DFT results

With r2SCAN+rVV10 with HSE06 band edges, we obtain for a tetragonal Mo$_{2}$N (001)/tetragonal AgAlSe$_{2}$ (101) stack (remark: this method failed a lab check: a barrier's change between two metals on one substrate) a Schottky barrier height for electrons of 0.679 eV and a Schottky barrier height for holes of 1.63 eV. With r2SCAN, we obtain for a CuZr/a-ZrO$_{2}$ stack (remark: a learned potential made the glass; this method failed a lab check: effective work function on HfO₂) an effective workfunction Φ$_{eff}$ of 3.81 eV. With r2SCAN, we obtain for ZrSi$_{2}$O$_{6}$ (C2/c) a ρ of 3.50 g/cm3, a formation energy with respect to competing phases of 58 meV/atom and a cohesive energy per atom of 6.79 eV/atom. Calculations on cubic RuTe$_{2}$ (110) on cubic Si (110) with r2SCAN+rVV10 with HSE06 band edges yield a valence band offset of RuTe$_{2}$ with respect to Si of -0.534 eV and a conduction band offset of RuTe$_{2}$ with respect to Si of -0.949 eV. With r2SCAN+rVV10, we obtain for tetragonal ZrSiO$_{4}$ (100) covered by tetragonal Bi$_{2}$O$_{2}$Te (101) an interface separation energy of 0.573 J m⁻², a minimum atom–atom distance between film and substrate of 1.98 Å and an interfacial dipole shift of -1.36 eV. Calculations on ZrN/BAs (001) with r2SCAN with HSE06 band edges (remark: this method failed a lab check: a barrier's change between two contacts on one III–V crystal; this method failed a lab check: a barrier's change between two nitrides or other such compounds on Si or Ge) yield a Schottky barrier height for electrons of 1.72 eV and a Schottky barrier height for holes of 0.0438 eV. With r2SCAN+rVV10, we obtain for orthorhombic LaScO$_{3}$ (001) covered by tetragonal MnGa (001), lattice match 2 a minimum atom–atom distance between film and substrate of 1.93 Å. Calculations on ScNiP (Pnma) with r2SCAN yield a magnetic moment per atom of 0.00 μ_B/atom. With r2SCAN+rVV10, we obtain for F-43m CdSe(110) on R-3c LaAlO3(11-20) an interface separation energy of 0.744 J m⁻², a minimum atom–atom distance between film and substrate of 2.22 Å and an interfacial dipole shift of 0.461 eV. Calculations on tetragonal ZnSnP$_{2}$ (110) covered by orthorhombic ScGe (010) with r2SCAN+rVV10 yield a minimum atom–atom distance between film and substrate of 2.56 Å and an interfacial dipole shift of -1.98 eV. Calculations on cubic Li$_{2}$Te (110) covered by orthorhombic Ti$_{3}$B$_{4}$ (001), lattice match 2 with r2SCAN+rVV10 yield a minimum atom–atom distance between film and substrate of 2.82 Å and an interfacial dipole shift of 0.883 eV. With r2SCAN with hybrid band edges, we obtain for amorphous La0.6Ca0.4O1.3 on 4H-SiC (remark: a learned potential made the glass; this method failed a lab check: barrier for electrons) a conduction band offset of La$_{0.6}$Ca$_{0.4}$O$_{1.3}$ with respect to 4H-SiC of -0.435 eV. Calculations on P-3m1 PtSe2(0001) on P-31m Li2ZrF6(10-11) with r2SCAN+rVV10 (remark: this method failed a lab check: work of separation) yield an interface separation energy of 0.191 J m⁻². With r2SCAN+rVV10, we obtain for tetragonal ScPO$_{4}$ (110) covered by hexagonal Mg (10-11), lattice match 2 (remark: this method failed a lab check: work of separation) an interface separation energy of 0.789 J m⁻². Calculations on Fm-3m Ag(111) on Fddd BaAu2P4(111) with r2SCAN+rVV10 yield a minimum atom–atom distance between film and substrate of 2.48 Å and an interfacial dipole shift of 0.455 eV. Calculations on cubic BeTe (110) covered by hexagonal Nd (0001) with r2SCAN+rVV10 (remark: this method failed a lab check: work of separation) yield an interface separation energy of 1.49 J m⁻². Calculations on Pt3Ag on amorphous SiO2 with r2SCAN with HSE06 band edges (remark: a learned potential made the glass; doubtful) yield a Schottky barrier height for holes of 4.81 eV. With r2SCAN+rVV10 with HSE06 band edges, we obtain for R-3 MgTiO3(0001) on P63mc CdSe(0001)B, fit 2 a valence band offset of MgTiO$_{3}$ with respect to CdSe of -1.22 eV and a conduction band offset of MgTiO$_{3}$ with respect to CdSe of 2.59 eV. Calculations on tetragonal Bi$_{2}$O$_{2}$Se (103) covered by rhombohedral Sb (0001) with r2SCAN+rVV10 yield a minimum atom–atom distance between film and substrate of 3.16 Å and an interfacial dipole shift of -0.00723 eV. With r2SCAN, we obtain for Sr$_{5}$Ge$_{3}$/Si (110) an interfacial energy γ of 0.668 J m⁻². Calculations on trigonal Cs$_{2}$PtC$_{2}$ (10-10) covered by cubic TbZn (110), lattice match 2 with r2SCAN+rVV10 yield a minimum atom–atom distance between film and substrate of 3.67 Å and an interfacial dipole shift of 2.04 eV. With r2SCAN+rVV10 with HSE06 band edges, we obtain for a cubic Ag (100)/rhombohedral NaInSe$_{2}$ (10-14) stack (remark: this method failed a lab check: a barrier's change between two metals on one substrate) a Schottky barrier height for electrons of 0.167 eV and a Schottky barrier height for holes of 1.61 eV. Calculations on Sc5ZrN4 (C2/m) with r2SCAN yield a K$_{0}$ of 150 GPa. With r2SCAN+rVV10, we obtain for P21/c MoO2(100) on I41md TaAs(001) a minimum atom–atom distance between film and substrate of 1.99 Å and a contact potential difference of 0.0998 eV.